Simulation summary

MgHgZnS3 (space group P3m1), (11-20) surface, 6.0 Å film / PBEsol / E_surf 0.44 J m⁻²
LuAuGe (space group P63mc), (11-20) surface, 4.4 Å film / PBE / E_surf 1.10 J m⁻²
Ga6TeSe3S2 (space group Cm) / HSE06@PBE / calculated Eg 1.60 eV
(11-20) GaAlSbBi surface (space group R3m), 9.0 Å film / PBE / E_surf 0.39 J m⁻²
alpha-PbF2 (space group Pnma), (001) surface, 11.5 Å film / LDA (remark: doubtful: it includes the strain energy of another functional's geometry) / E_surf 0.48 J m⁻²
NbS (space group P-6m2) / SCAN / density of states within about 0.4 eV of the Fermi energy 0.576 states/eV per atom
In3GaP2As2 (space group P3m1), neutral As monovacancy (V(As)) (next to 1 Ga and 3 In), 32-atom cell, from the pure elements / r2SCAN (remark: doubtful: it includes the strain energy of another functional's geometry) / formation energy 2.54 eV
rhombohedral Sb (space group R-3m) / PBE+SOC / calculated Eg 0.00 eV; vs expt.: Sb (amorphous): band gap = 0.1 eV
rocksalt CaTe, substitutional Br impurity at the Te site (Br(Te)), 1 in 16 / revPBE+D3(BJ) / substitution energy 0.19 eV
(110) ordered Mg0.2Zn0.8O surface (space group I4/mmm), 4.3 Å film / r²SCAN+D3(BJ)-ATM (remark: doubtful: it includes the strain energy of another functional's geometry) / E_surf 1.05 J m⁻²
ordered InTe0.5Se0.5 (space group R3m), 2D slab, 1 layer / HSE06@PBE (remark: doubtful) / ionization potential 5.68 eV
(11-20) Ru2RhCo2 surface (space group R3m), 7.8 Å film / r2SCAN / density of states within about 0.2 eV of the Fermi energy 1.198 states/eV per atom / spin polarisation near the Fermi level -6.87 % / largest atomic spin magnetic moment 2.070 μB